Simulation summary

According to r2SCAN+rVV10, orthorhombic LaRuGa2 intermetallic in #62 has a ρ of 8.02 g/cc, an energy above the lowest-energy combination of other phases of -22 meV/atom, a cohesive energy of the solid of 4.89 eV atom⁻¹ and a total DOS at the Fermi energy of 0.21 per eV per atom.

According to DFT (r2SCAN), trigonal Ta2CF2 in #164 has a ρ of 10.84 g/cc, a cohesive energy of the solid of 6.79 eV atom⁻¹ and a total DOS at the Fermi energy of 0.22 per eV per atom.

According to DFT (r2SCAN), orthorhombic Ba3BP3O12 in #73 has a ρ of 4.15 g/cc, an energy above the lowest-energy combination of other phases of 3 meV/atom and a cohesive energy of the solid of 5.94 eV atom⁻¹. Experimentally, Ba3BP3O12 (Ibca) has a density of 4.209 g/cm³ (orthorhombic, calculated from X-ray cell).

According to r2SCAN+rVV10, rhombohedral GeSb2Se4 in #166 has a ρ of 5.83 g/cc, an energy above the lowest-energy combination of other phases of 30 meV/atom and a cohesive energy of the solid of 3.15 eV atom⁻¹.

According to DFT (r2SCAN), La4Bi3Te in I4/mmm has a ρ of 7.50 g/cc, an energy above the lowest-energy combination of other phases of -1 meV/atom, a cohesive energy of the solid of 4.57 eV atom⁻¹ and a total DOS at the Fermi energy of 0.31 per eV per atom.

At the DFT (r2SCAN) level, monoclinic Pd8Au2Te (palladium gold telluride) in #12 shows a ρ of 13.02 g/cc, an energy above the lowest-energy combination of other phases of 6 meV/atom, a cohesive energy of the solid of 3.96 eV atom⁻¹ and a total DOS at the Fermi energy of 0.53 per eV per atom.

At the r2SCAN+rVV10 level, Ba2LuSbO6 in Fm-3m shows a ρ of 7.60 g/cc, an energy above the lowest-energy combination of other phases of -129 meV/atom and a cohesive energy of the solid of 5.89 eV atom⁻¹.

According to DFT (r2SCAN), Au2CdBi in P-6m2 has a ρ of 12.59 g/cc, an energy above the lowest-energy combination of other phases of 27 meV/atom, a cohesive energy of the solid of 2.66 eV atom⁻¹ and a total DOS at the Fermi energy of 0.30 per eV per atom.

According to DFT (r2SCAN), orthorhombic AgAsS in #62 has a ρ of 5.08 g/cc, an energy above the lowest-energy combination of other phases of 17 meV/atom and a cohesive energy of the solid of 3.02 eV atom⁻¹.

At the r2SCAN+rVV10 level, tetragonal Cu4MnTe4 (copper manganese telluride) in #121 shows a ρ of 6.59 g/cc, an energy above the lowest-energy combination of other phases of 28 meV/atom, a cohesive energy of the solid of 3.50 eV atom⁻¹ and a total DOS at the Fermi energy of 0.46 per eV per atom.

At the DFT (r2SCAN) level, 12R-Ru3ZrBa4O12 shows a ρ of 6.70 g/cc, an energy above the lowest-energy combination of other phases of -8 meV/atom and a cohesive energy of the solid of 5.79 eV atom⁻¹.

At the vdW-DF-cx level, monoclinic ZrMo2O8 (zirconium molybdenum oxide) in #12 shows a ρ of 4.17 g/cc and an energy above the lowest-energy combination of other phases of 29 meV/atom. As measured, ZrMo2O8 (monoclinic, C2/c) has a density of 4.771 g/cm³ (powder, X-ray density, X-ray diffraction).

According to r2SCAN+U, monoclinic Mo2P3O11 in #5 has a ρ of 3.54 g/cc and an energy above the lowest-energy combination of other phases of 21 meV/atom.

According to r2SCAN+rVV10, orthorhombic In4As3P in #25 has a ρ of 5.41 g/cc, an energy above the lowest-energy combination of other phases of 2 meV/atom and a cohesive energy of the solid of 3.27 eV atom⁻¹.

According to DFT (r2SCAN), rhombohedral GaInAsP in #160 has a ρ of 4.97 g/cc, an energy above the lowest-energy combination of other phases of 90 meV/atom and a cohesive energy of the solid of 3.24 eV atom⁻¹.

According to r2SCAN+rVV10, tetragonal In4SiSb2Te in #121 has a ρ of 5.38 g/cc, an energy above the lowest-energy combination of other phases of 45 meV/atom and a cohesive energy of the solid of 3.09 eV atom⁻¹.

At the DFT (r2SCAN) level, hexagonal K2Te2 (potassium telluride) in #194 shows a ρ of 3.29 g/cc, an energy above the lowest-energy combination of other phases of -15 meV/atom and a cohesive energy of the solid of 2.58 eV atom⁻¹.

At the DFT (r2SCAN) level, Cu3Nb2O8 in P-1 shows a ρ of 5.59 g/cc, an energy above the lowest-energy combination of other phases of 28 meV/atom and a cohesive energy of the solid of 5.52 eV atom⁻¹.

According to r2SCAN+U, triclinic VMn8Y7Te8O48 in #2 has a ρ of 5.47 g/cc and an energy above the lowest-energy combination of other phases of 28 meV/atom.

According to DFT (r2SCAN), rhombohedral Sc8C3N in #166 has a ρ of 3.30 g/cc, an energy above the lowest-energy combination of other phases of -1 meV/atom, a cohesive energy of the solid of 5.79 eV atom⁻¹ and a total DOS at the Fermi energy of 0.41 per eV per atom.

According to DFT (r2SCAN), AuBe5-type Ni5Zr in #216 has a ρ of 8.70 g/cc, an energy above the lowest-energy combination of other phases of 0 meV/atom, a cohesive energy of the solid of 5.11 eV atom⁻¹ and a total DOS at the Fermi energy of 0.67 per eV per atom.

At the DFT (r2SCAN) level, tetragonal YAlC (yttrium aluminum carbide) in #129 shows a ρ of 4.21 g/cc, an energy above the lowest-energy combination of other phases of 85 meV/atom, a cohesive energy of the solid of 5.54 eV atom⁻¹ and a total DOS at the Fermi energy of 0.22 per eV per atom.

At the r2SCAN+rVV10 level, orthorhombic RuTe2 (NSP calculation) shows a ρ of 8.63 g/cc and a cohesive energy of the solid of 4.31 eV atom⁻¹. When RuTe2 (pyrite, Pa-3) is measured, the density is 9.066 g/cm³.

According to DFT (r2SCAN), tetragonal Zr3Ru5Si2 (zirconium ruthenium silicide) in #127 has a ρ of 8.79 g/cc, an energy above the lowest-energy combination of other phases of -20 meV/atom, a cohesive energy of the solid of 6.59 eV atom⁻¹ and a total DOS at the Fermi energy of 0.19 per eV per atom.

According to r2SCAN+rVV10, monoclinic Sc6As2S in #12 has a ρ of 4.14 g/cc, an energy above the lowest-energy combination of other phases of 2 meV/atom, a cohesive energy of the solid of 5.06 eV atom⁻¹ and a total DOS at the Fermi energy of 0.60 per eV per atom.

According to DFT (r2SCAN), tetragonal CoOs2B2 (cobalt osmium boride) in #127 has a ρ of 15.71 g/cc, an energy above the lowest-energy combination of other phases of 193 meV/atom, a cohesive energy of the solid of 6.65 eV atom⁻¹ and a total DOS at the Fermi energy of 0.35 per eV per atom.

At the r2SCAN+D4 level, tetragonal BiOS in #139 shows a ρ of 7.62 g/cc and an energy above the lowest-energy combination of other phases of 84 meV/atom.

According to DFT (r2SCAN), tetragonal Ni5Zn2Si (nickel zinc silicide) in #139 has a ρ of 8.52 g/cc, an energy above the lowest-energy combination of other phases of 39 meV/atom, a cohesive energy of the solid of 4.17 eV atom⁻¹ and a total DOS at the Fermi energy of 0.51 per eV per atom.

At the DFT-PBEsol level, tetragonal Zr2Co intermetallic in #140 shows a ρ of 7.57 g/cc, an energy above the lowest-energy combination of other phases of 0 meV/atom and a total DOS at the Fermi energy of 1.33 per eV per atom.

At the DFT (r2SCAN) level, Zr2GaN in P63/mmc shows a ρ of 6.86 g/cc, a cohesive energy of the solid of 6.02 eV atom⁻¹ and a total DOS at the Fermi energy of 0.308 per eV per atom.

According to DFT (r2SCAN), orthorhombic Nb3MoRu intermetallic in #63 has a ρ of 9.53 g/cc, an energy above the lowest-energy combination of other phases of -11 meV/atom, a cohesive energy of the solid of 6.50 eV atom⁻¹ and a total DOS at the Fermi energy of 0.43 per eV per atom.

At the DFT (r2SCAN) level, Ni3CuO in Pm-3m shows a ρ of 8.09 g/cc, an energy above the lowest-energy combination of other phases of 313 meV/atom, a cohesive energy of the solid of 4.29 eV atom⁻¹ and a total DOS at the Fermi energy of 0.52 per eV per atom.